When Cs2GeCl5I (I4mm, tetragonal) is calculated with PET-OMAD-S (machine-learned potential), the second-order elastic constant C44 is 8.30 GPa, the polycrystalline Poisson's ratio ν (Hill average) is 0.245, the speed of sound (longitudinal, polycrystalline) is 2.274 km s⁻¹, the vt (polycrystal) is 1.321 km s⁻¹ and the θD^el is 137.9 K.
We ran DFT-PBEsol on InGa3AsSb3 (Cm) (at 1.5 GPa) and found that its mean density of states in a window of roughly ±0.2 eV centred on EF is 0.382 states/eV per atom.